When BaSrIrO4 (space group I4mm) (-4.5% uniaxial strain along [100], other dimensions held) is calculated with MACE-MPA-0 (machine-learned potential), the E_strain is 19.96 meV per atom and the applied uniaxial stress (σ > 0 for tension) is -10.51 GPa.
When InNbC2 (space group P63mc) (-4.5% biaxial strain in the (0001) plane) is calculated with GGA-PBEsol, the relative change in the (0001) interplanar spacing is 4.676 %.
When Zr6AlSb (space group P-6m2) (at 7.5 GPa) is calculated with GGA-PBEsol, the mean density of states in a window of roughly ±0.2 eV centred on EF is 0.776 states/eV per atom.
When cubic LaFeO3 (space group Pm-3m) (at 7.5 GPa) is calculated with r²SCAN (remark: doubtful), the maximum atom-resolved spin moment is 3.405 μ_B. Measurements on LaFeO3 (Pnma) at ambient pressure find an ordered moment of 4.6 μB (for Fe).
When rock-salt ZrN (space group No. 225) is calculated with CHGNet 0.3.0 (machine-learned potential), the bulk elastic modulus is 220 GPa. In experiments on it, the bulk modulus is 249 GPa (cubic rocksalt).
We ran GGA-PBEsol on CuAuO2 (space group No. 166) (P = 2 GPa) and found that its calculated band gap is 0.00 eV.
When YBiV2O8 (space group No. 82) is calculated with GGA-PBE, the electron effective mass m* is 2.23 m_0.
When a sheet of TiSSe (on the lattice of HfSSe) is calculated with PET-OMat-S (machine-learned potential) (remark: without LO-TO splitting), the highest-frequency Γ mode without LO–TO splitting is 300 cm-1.